Simulation summary

Stillinger-Weber (force field) predicts that rhombohedral ordered HgS0.5Te0.5 (R3m) (with the lattice vectors of Cd2STe) has a bulk elastic modulus of 50 GPa.

EAM (force field) predicts that Co3Ni4Ag (P2/m) has a bulk elastic modulus of 147 GPa.

PET-OMat-S+D3(BJ) (machine-learned potential) gives rhombohedral lanthanum sesquiselenide (R-3m) a bulk elastic modulus of 32 GPa.

Stillinger-Weber (force field) predicts that orthorhombic Cd3SeTe2 (Imm2) has a bulk elastic modulus of 46 GPa.

SevenNet-l3i5 (machine-learned potential) gives tetragonal barium indium niobate (P4/mmm) a bulk elastic modulus of 128 GPa.

SevenNet-0 (machine-learned potential) predicts that rhombohedral ordered AlP0.5As0.5 (R3m) (with the lattice vectors of Ga2PAs) has a bulk elastic modulus of 77 GPa.

PET-OMat-S (machine-learned potential) predicts that CaMgB8 (Pmn21) has a bulk elastic modulus of 149 GPa.

r2SCAN+rVV10 gives cubic TiPbBa2O6 (Fm-3m) a bulk elastic modulus of 156 GPa.

SevenNet-l3i5+D3(BJ) (machine-learned potential) predicts that Sc4InN5 (I4/mmm) has a bulk elastic modulus of 203 GPa.

MACE-MPA-0 (machine-learned potential) predicts that trigonal ZrHf2C2N (P-3m1) has a bulk elastic modulus of 264 GPa.

PET-OMat-S (machine-learned potential) predicts that V3C2F (P-4m2) has a bulk elastic modulus of 153 GPa.

CHGNet 0.3.0 (machine-learned potential) gives triclinic WZr3O8 (P1) a bulk elastic modulus of 165 GPa.

EAM (force field) gives monoclinic Ni3Pd2CoFe2 (C2/m) a bulk elastic modulus of 150 GPa.

PET-MAD-S 1.6 (machine-learned potential) predicts that Ag2CuSn (Pmm2) has a bulk elastic modulus of 91 GPa.

SevenNet-l3i5 (machine-learned potential) gives hexagonal MgCo4Ge (P-6m2) a bulk elastic modulus of 148 GPa.

PBE predicts that cubic elemental antimony (Pm-3m) (1 GPa) has a bulk elastic modulus of 61 GPa. As measured, Sb (R-3m) at ambient pressure has a bulk modulus of 36.9 GPa (piston displacement).